PBEsol+D3 gives SnHg5Se5Te in Pmm2, #25 a formation energy from the elements of -0.15 eV atom⁻¹.
DFT (PBEsol) predicts that CsGeO6Cl in P312, #149 (-1.6% [11-20] uniaxial strain) has an energy difference ΔE with respect to the unstrained lattice of 1.820 meV per atom and an applied uniaxial stress (σ > 0 for tension) of -2.270 GPa.
optB88-vdW gives LaSn2BiO6 in R-3 (+1% uniaxial strain along [11-20]) a hole effective mass (harmonic mean over directions) of 1.388 m0.
HSE06 hybrid DFT gives Pd6Pt in C2/m a mean atomic volume of 14.9 Å^3/atom.
r2SCAN meta-GGA predicts that CrAu6In in P4/mmm (spins ferromagnetic) has a formation energy from the elements of -0.09 eV atom⁻¹.
r2SCAN0 gives Al2Ga2BP5 in R3m, #160 a calculated smallest valence-to-conduction band gap at the same k-point of 2.581 eV.
HSE06 hybrid DFT gives TiAg in Pm-3m a bulk modulus K of 103 GPa.
PET-OMat-S (machine-learned potential) predicts that ordered WMn2Ge0.5Si0.5 in P4/mmm, #123 has a mean atomic volume of 12.6 Å^3/atom.
mTASK predicts that Ru2AgNiAl4 in P4mm has a density of states within about 0.2 eV of the Fermi energy of 0.391 states/eV per atom.
r2SCAN+D3(BJ) gives gallium sesquitelluride (Ga2Te3) in Fmm2, #42 a density of 6.103 g cm⁻³, a mean nearest-neighbour (NN) spacing of 2.709 Å, a unit-cell edge length a of 3.875 Å, a b lattice parameter of 20.72 Å, a c of 7.080 Å and an average nearest-neighbor distance at the 6-coordinate Ga site of 2.925 Å. In the lab, Ga2Te3 (cubic, F-43m) shows a density of 5.57 g/cm³ (298 K).
r2SCAN meta-GGA predicts that FeScC2 in Amm2, #38 (remark: doubtful) has an orbital part of the moment on the most strongly magnetic element of 0.043 Bohr magnetons.
BEEF-vdW gives NiV5Ge4 in Pm, #6 (remark: doubtful: it includes the strain energy of another functional's geometry) a formation energy from the elements of -0.07 eV atom⁻¹.
SG4 gives Pt7ScCa2P3 in I-4m2, #119 a mean atomic volume of 16.7 Å^3/atom.
r2SCAN meta-GGA predicts that NiRuMo2Si2 in F-43m, #216 has a formation energy from the elements of -0.11 eV atom⁻¹.
HSE06 hybrid DFT predicts that SnCr2Ag2S6 in C2/c, #15 has a maximum atom-resolved spin moment of 3.033 Bohr magnetons.
r2SCAN meta-GGA predicts that TiBaS4 in C2/c, #15 (-2% isotropic strain within the (100) plane) has a distance from S to its farthest first-shell neighbor of 2.233 Å and a relative change in the (100) interplanar spacing of 1.528 %.